Calculated properties

At the r²SCAN level, Ti3Mn2Hg (P4/mmm) shows a volumetric mass density of 7.83 g/cm^3, an E_hull (compound itself excluded from the hull) of -2 meV per atom, a cohesive energy (E_coh) of 3.62 eV atom⁻¹ and a density of states at the Fermi energy of 0.78 per eV per atom.
At the r²SCAN level, the Pr-Zn-Al compound PrZnAl (C2/m, no. 12) shows a volumetric mass density of 5.76 g/cm^3, an E_hull (compound itself excluded from the hull) of -5 meV per atom and a density of states at the Fermi energy of 0.49 per eV per atom.
According to r²SCAN, NiWO₄ (nickel tungsten oxide) (Cmmm, no. 65) has a volumetric mass density of 7.98 g/cm^3 and a cohesive energy (E_coh) of 5.87 eV atom⁻¹.
According to r²SCAN, NbNiP (niobium nickel phosphide) (Pnma, no. 62) has a volumetric mass density of 7.86 g/cm^3, an E_hull (compound itself excluded from the hull) of -28 meV per atom, a cohesive energy (E_coh) of 5.74 eV atom⁻¹ and a density of states at the Fermi energy of 0.17 per eV per atom.
According to r²SCAN+rVV10, BeAl₂SiN₄ (Pc, no. 7) has a volumetric mass density of 3.28 g/cm^3, an E_hull (compound itself excluded from the hull) of 20 meV per atom and a cohesive energy (E_coh) of 5.97 eV atom⁻¹.
According to r²SCAN, Y₅HfN₄ (yttrium hafnium nitride) (C2/m, no. 12) has a volumetric mass density of 6.52 g/cm^3, an E_hull (compound itself excluded from the hull) of 101 meV per atom, a cohesive energy (E_coh) of 6.10 eV atom⁻¹ and a density of states at the Fermi energy of 0.33 per eV per atom.
According to r²SCAN+rVV10, zinc-blende BeSe has a volumetric mass density of 4.28 g/cm^3 and a cohesive energy (E_coh) of 4.24 eV atom⁻¹. When it is measured, the density is 4.32 g/cm³ (zincblende, calculated density) and the cohesive energy is 725 kJ/mol (heats of formation).
According to GGA-PBEsol, Hf3Al4C6 (R-3m) has a volumetric mass density of 7.76 g/cm^3, an E_hull (compound itself excluded from the hull) of 30 meV per atom and a density of states at the Fermi energy of 0.15 per eV per atom.
According to r²SCAN, Ba₃NF₃ (P2₁/m, no. 11) has a volumetric mass density of 5.02 g/cm^3, an E_hull (compound itself excluded from the hull) of 41 meV per atom and a cohesive energy (E_coh) of 4.79 eV atom⁻¹.
At the r²SCAN level, Ti₇Ta(CO₃)₁₆ (P1̄, no. 2) shows a volumetric mass density of 2.87 g/cm^3, an E_hull (compound itself excluded from the hull) of 57 meV per atom, a cohesive energy (E_coh) of 6.11 eV atom⁻¹ and a density of states at the Fermi energy of 0.09 per eV per atom.
At the r²SCAN level, Sr5Sb3 (P63/mcm) shows a volumetric mass density of 4.52 g/cm^3, an E_hull (compound itself excluded from the hull) of -35 meV per atom, a cohesive energy (E_coh) of 3.29 eV atom⁻¹ and a density of states at the Fermi energy of 0.04 per eV per atom.
According to r²SCAN+rVV10, PbY₂O₂ (lead yttrium oxide) (I4/mmm, no. 139) has a volumetric mass density of 6.81 g/cm^3, an E_hull (compound itself excluded from the hull) of -24 meV per atom, a cohesive energy (E_coh) of 6.34 eV atom⁻¹ and a density of states at the Fermi energy of 0.24 per eV per atom.
At the r²SCAN level, NdScSi (neodymium scandium silicide) (I4/mmm, no. 139) shows a volumetric mass density of 4.91 g/cm^3, an E_hull (compound itself excluded from the hull) of -31 meV per atom and a density of states at the Fermi energy of 0.51 per eV per atom.
At the r²SCAN+rVV10 level, Ag8Hg3PdSn4Se16 (Cm) shows a volumetric mass density of 6.31 g/cm^3, an E_hull (compound itself excluded from the hull) of 57 meV per atom and a cohesive energy (E_coh) of 3.02 eV atom⁻¹.
At the r²SCAN level, Ag₂GeSeS₂ (Cmc2₁, no. 36) shows a volumetric mass density of 5.07 g/cm^3, an E_hull (compound itself excluded from the hull) of 7 meV per atom and a cohesive energy (E_coh) of 3.28 eV atom⁻¹.
At the r²SCAN level, LaAgAs₂ (lanthanum silver arsenide) (Pbcm, no. 57) shows a volumetric mass density of 7.15 g/cm^3, an E_hull (compound itself excluded from the hull) of -32 meV per atom, a cohesive energy (E_coh) of 4.09 eV atom⁻¹ and a density of states at the Fermi energy of 0.09 per eV per atom.
According to r²SCAN+U, LuCrO3 (Pnma) has a volumetric mass density of 8.58 g/cm^3 and an E_hull (compound itself excluded from the hull) of -33 meV per atom.
According to r²SCAN, Y₄ThN₅ (yttrium thorium nitride) (C2/m, no. 12) has a volumetric mass density of 7.16 g/cm^3, an E_hull (compound itself excluded from the hull) of 7 meV per atom, a cohesive energy (E_coh) of 6.55 eV atom⁻¹ and a density of states at the Fermi energy of 0.16 per eV per atom.
According to r²SCAN, NaAu2Si (Pnma) has a volumetric mass density of 9.88 g/cm^3, an E_hull (compound itself excluded from the hull) of 16 meV per atom, a cohesive energy (E_coh) of 3.42 eV atom⁻¹ and a density of states at the Fermi energy of 0.23 per eV per atom.
According to r²SCAN, GdHfB₄ (gadolinium hafnium boride) (P6/mmm, no. 191) has a volumetric mass density of 9.48 g/cm^3, an E_hull (compound itself excluded from the hull) of 10 meV per atom, a cohesive energy (E_coh) of 6.67 eV atom⁻¹ and a density of states at the Fermi energy of 0.19 per eV per atom.
At the r²SCAN+rVV10 level, tetragonal Pb₃O₄ shows a volumetric mass density of 8.85 g/cm^3, an E_hull (compound itself excluded from the hull) of -11 meV per atom and a cohesive energy (E_coh) of 4.12 eV atom⁻¹. When it is measured, the density is 9.1 g/cm³ (minium, given as specific gravity) and the cohesive energy is 3.3927 eV per atom (tetragonal, 0 K).
According to r²SCAN+rVV10, SbSe (P-3m1) has a volumetric mass density of 5.94 g/cm^3, an E_hull (compound itself excluded from the hull) of 22 meV per atom, a cohesive energy (E_coh) of 2.97 eV atom⁻¹ and a density of states at the Fermi energy of 0.03 per eV per atom.
According to r²SCAN, the Y-Mg-Pt compound YMg₂Pt (Cmcm, no. 63) has a volumetric mass density of 6.34 g/cm^3, an E_hull (compound itself excluded from the hull) of 9 meV per atom, a cohesive energy (E_coh) of 4.06 eV atom⁻¹ and a density of states at the Fermi energy of 0.52 per eV per atom.
At the r²SCAN level, the Gd-Mg-Pt compound GdMgPt (P6̄2m, no. 189) shows a volumetric mass density of 9.66 g/cm^3, an E_hull (compound itself excluded from the hull) of -55 meV per atom, a cohesive energy (E_coh) of 4.77 eV atom⁻¹ and a density of states at the Fermi energy of 0.61 per eV per atom.